DFT results

Q: What does r2SCAN give for an O atom (bonded to 2 Ga and 1 Zn; 3.92 Å from the defect) at interstitial H (charge -1; as a hydroxyl; nearest metals Ga at 2.2 Å, Zn at 2.4 Å, Ga at 2.4 Å, In at 2.9 Å and Ga at 3.0 Å) in amorphous-phase InGaZnO$_{4}$ (remark: not checked against measurements; a learned potential made the glass; metals trap two of the electrons, and in HSE06 such forms are almost never as stable as charge +1; includes a lasting rearrangement of the glass; without the cell's charged background, about 0.2 eV higher per unit of positive charge; with the core hole its sign may differ)?
A: The O 1s BE shift (initial state only) vs. mean O BE of the defect-free film is -0.18 eV and the initial-state O 1s core-level binding energy shift relative to the same atom in the defect-free structure is -0.16 eV.